Simulation summary

formula	space group	case	theory	result
NaAcPo2	R-3m	(11-20) surface, 7.2 Å film	PBEsol	surface energy 0.60 J/m2
CoBaO2(10-10) surface	#152	d_slab = 16.4 Å	r2SCAN	ionization potential 2.74 eV